Crystal & System & Functional & Remark & Isotropic ¹⁷O hyperfine coupling [MHz] & Principal ¹⁷O hyperfine value (smallest in size) [MHz] & Principal ¹⁷O hyperfine value (middle in size) [MHz] & Principal ¹⁷O hyperfine value (largest in size) [MHz] \\
\hline
melt-quenched amorphous InGaZnO₄ (quench rate 3 K/ps) & O atom (neighbours Ga at 1.87 Å (which has 4 O), Ga at 1.88 Å (5 O), Zn at 1.99 Å (4 O); 2.63 Å from the defect) at interstitial H (charge 0; as H on metal; nearest metals Zn at 1.8 Å, Zn at 1.9 Å, Ga at 2.5 Å, Zn at 2.8 Å and Ga at 3.2 Å) & r²SCAN & a learned potential made the glass; the structure isn't a minimum in HSE06; this form is never the stable one in HSE06 & -23.2 & -11.7 & -11.8 & -46.2 \\